We ran PBEsol+D3(BJ) on an ultrathin sheet of AuI (C2/m) (1 ML) and found that its me* is 1.09 m₀.
When a neutral Bi vacancy (site 1 of 2) in Ni2InBi (P-6m2) (36-atom cell, from the pure elements) is calculated with r2SCAN, the energy of formation is 2.00 eV.
When a neutral vacancy on the germanium sublattice (V_Ge) (site 2 of 3) in Y₂Cu₃GaGe₄ (P4̄m2) (periodic cell with 30 atoms) is calculated with HSE12s, the electronic density of states near the Fermi level (within about 0.4 eV) is 0.190 states/eV per atom.
When Au₄Si(110) (I4̄2m) (film thickness 12.0 Å) is calculated with HSEsol, the work function is 4.55 eV.
When HfZrSn (P4/nmm) is calculated with N12, the electronic density of states near the Fermi level (within about 0.2 eV) is 0.717 states/eV per atom.
We ran MS-PBEl on an indium substitutional on gallium (In_Ga) in BaMg₂Ag₂Ga₂ (R3̄m) (1/8 substitution) and found that its electronic density of states near the Fermi level (within about 0.4 eV) is 0.519 states/eV per atom.
We ran SevenNet-0 (machine-learned potential) on KLiCd3O4 (Cm) and found that its bulk modulus B is 60 GPa.
We ran PBEsol on a (001)-oriented surface of ferropseudobrookite (FeTi₂O₅) (film thickness 20.0 Å) and found that its E_surf is 1.14 J m-2.